Compound	Case	Theory	Remark	Closest beryllium–carbon distance, charge state 0 [Å]	Be dopant offset from the lattice site at q = 0 [Å]	Closest beryllium–carbon distance, charge state -1 [Å]	Be dopant offset from the lattice site at q = -1 [Å]
4H-SiC	substitutional beryllium on the silicon site (Be<sub>Si</sub>), substitutional site 2b, coordination number 4 with C ligands, mean bond length at the site 1.89 Å	DD-RSH-CAM	this charge state isn't settled	1.77	0.34	1.81	0.26